Computed values

When tetragonal MnNb3 (P4/nmm) is calculated with PBEsol+SOC (remark: not the ground state), the near-Fermi-level density of states (DOS, window half-width ≈ 0.2 eV) is 1.504 states/eV per atom, the maximum atom-resolved spin moment is 2.716 μB and the maximum on-site orbital magnetic moment (absolute value) is 0.011 μB.
We ran r²SCAN+D3(BJ) on orthorhombic Ga2CuHf (Cmcm) (under an applied pressure of 2 GPa) and found that its near-Fermi-level density of states (DOS, window half-width ≈ 0.2 eV) is 0.419 states/eV per atom.
When cubic SnIr7 (Fm-3m) is calculated with DFT (LDA), the near-Fermi-level density of states (DOS, window half-width ≈ 0.2 eV) is 0.828 states/eV per atom, the polycrystalline shear modulus in the Voigt-Reuss-Hill approximation is 186.3 GPa, the isotropic Young's modulus in the Voigt–Reuss–Hill (VRH) scheme is 475.4 GPa, the second-order elastic constant C11 is 541.1 GPa, the second-order elastic constant C12 is 260.0 GPa and the second-order elastic constant C44 is 225.0 GPa.
When hexagonal Ir3CoGe2 (P-6m2) (under an applied pressure of 8 GPa) is calculated with v2-sregTM, the near-Fermi-level density of states (DOS, window half-width ≈ 0.2 eV) is 0.581 states/eV per atom.
We ran r²SCAN+SOC on rhombohedral NiLaO3 (+3% biaxial strain in (0001), no Poisson relaxation) and found that its near-Fermi-level density of states (DOS, window half-width ≈ 0.2 eV) is 0.343 states/eV per atom, its strain energy is 25.23 meV atom⁻¹ and its average in-plane stress (tensile positive) is 11.38 GPa.
We ran BLYP on hexagonal ordered SrAgP0.5Sb0.5 (P-6m2) and found that its near-Fermi-level density of states (DOS, window half-width ≈ 0.2 eV) is 0.042 states/eV per atom.
We ran r²SCAN-L on orthorhombic molybdenum diarsenide (Cmc21) and found that its near-Fermi-level density of states (DOS, window half-width ≈ 0.2 eV) is 0.199 states/eV per atom.
We ran optB86b-vdW on orthorhombic Al4GaLa2Si (Amm2) (remark: doubtful) and found that its near-Fermi-level density of states (DOS, window half-width ≈ 0.2 eV) is 0.312 states/eV per atom.